We ran HSE06-D3(BJ)//r2SCAN+rVV10 with a ωB97M-V cluster correction on the etch step (*Si)(*SiH)2SiH + H2O(g) + H2O(g) → (*Si)(*SiH)SiH(OH) + *SiH2 + H2O(g) (H2O breaking the Si-Si chain bond, with a second H2O as the proton's relay) on Si(110):H (1 H per top Si) (in-plane cell area of 1.25 nm²) (remark: r2SCAN+rVV10 missed its lab check on barriers; a lower path may exist) and found that its forward barrier from the adsorbed state is 2.08 eV, its E_TS (relative to separated reactants) is 1.59 eV and its reverse activation energy relative to the adsorbed products is 1.77 eV.
We ran RPBE//r2SCAN+rVV10 on the etch step CH3F(g) → CH3 (on 1 N) + F (on 1 Si) (CH3F breaking its C-F bond) on bare β-Si3N4(0001) (1.50 nm² cell) (remark: not checked against measurements; a lower path may exist; the surface is metastable, as it has a lower form) and found that its forward barrier from the adsorbed state is 0.68 eV, its E_TS (relative to separated reactants) is 0.26 eV and its reverse barrier is 3.72 eV.
We ran rev-vdW-DF2//r2SCAN+rVV10 on the etch step (*O)2(*S)SiF + HCl(g) → (*O)2SiClF + *SH (HCl breaking the Si-S back bond; S in place of one of the site's O neighbours) on α-cristobalite SiO₂ cut along the (101) plane and hydroxylated to 4.9 Q³ Si–OH groups per nm² (in-plane cell area of 1.63 nm²) (remark: r2SCAN+rVV10 missed its lab check on barriers) and found that its forward barrier from the adsorbed state is 1.20 eV, its E_TS (relative to separated reactants) is 0.91 eV, its reverse barrier is 0.18 eV and its ΔE‡_overall (maximum of E_j − E_i with state j after state i) is 1.20 eV.
We ran r2SCAN+rVV10 on the reaction C6H17N2Si* + NH3 → SiMe2(NMe2)2 + NH2* at a full inhibitor layer of bis(dimethylamino)dimethylsilane (bound by SiMe2(NMe2)2 → SiC6H17N2* + ½ H2; 1.9 per nm²) on bare Ru(0001) (1.57 nm² cell) (remark: this method missed its lab check on layers' densities and losses; the reference surface relaxed to a lower form) and found that its activation energy E_a referenced to the adsorbed state is 1.17 eV, its apparent activation energy relative to the separated reactants is 0.61 eV, its reaction energy from the separated reactants to the adsorbed products is -0.37 eV, its energy of the separated products relative to the separated reactants is 0.84 eV and its energy of desorption of the volatile product is 1.21 eV.
When the reaction O-H* + SiH(NMe2)3 → O-SiH(NMe2)2* + HNMe2 (first ligand exchange) on hydroxylated α-Al2O3(0001), with 15.3 bridging OH per nm² (1.37 nm² cell) is calculated with rev-vdW-DF2//r2SCAN+rVV10 (remark: r2SCAN+rVV10 missed its lab check on barriers; a more strongly bound state lies off this path), the E_a (relative to the adsorbed state) is 1.33 eV and the overall energy barrier including desorption (largest rise from any state to a later one) is 1.33 eV.
We ran HSE06-D3(BJ)//r2SCAN+rVV10 on the reaction H* + H* → H2(g) (recombinative desorption) at two neighbouring rebonded atoms at a step's foot (Si-H and Ge-H) on 2×1-reconstructed Si(001) with rebonded SB steps and no spectator adsorbates (surface supercell of 4.73 nm²) (remark: r2SCAN+rVV10 missed its lab check on barriers; a structure isn't fully relaxed; the steps were kept buckled, though a level form with spins is lower in some methods) and found that its energy barrier is 1.83 eV and its reverse activation energy from the adsorbed products is 0.19 eV.
We ran RPBE//r2SCAN+rVV10 on the reaction Mo(cht)(CO)3 → C10H7MoO3* + H* (by C-H scission; Mo(cht)(CO)3 = tricarbonyl(cycloheptatriene)molybdenum) on clean W(110) (supercell area of 1.13 nm²) (remark: r2SCAN+rVV10 missed its lab check on barriers; the adsorbed molecule has a nearly broken bond) and found that its activation energy E_a referenced to the adsorbed state is 0.56 eV.
We ran r2SCAN+rVV10 on the reaction Hhfac → hfac* + H* (by O-H scission, with the H going to the surface's N; Hhfac = hexafluoroacetylacetone (enol)) on TiN (100), bare (supercell area of 1.16 nm²) (remark: this method missed its lab check on barriers) and found that its activation energy E_a referenced to the adsorbed state is 0.68 eV and its apparent activation energy relative to the separated reactants is -2.66 eV.
We ran HSE06-D3(BJ)//r2SCAN+rVV10 with a ωB97M-V cluster correction on the etch step (*Ge)2(*GeH)GeH + MeOH(g) → (*Ge)2(*GeH)Ge(OCH3) + H2(g) (MeOH replacing H) on H-terminated Ge(100)-(2×1) (one H per dimer atom) (in-plane cell area of 1.28 nm²) (remark: r2SCAN+rVV10 missed its lab check on barriers) and found that its forward barrier from the adsorbed state is 1.90 eV, its E_TS (relative to separated reactants) is 1.60 eV, its reverse activation energy relative to the adsorbed products is 1.79 eV and its overall energy barrier (largest increase from any state to a subsequent one, including desorption) is 1.90 eV.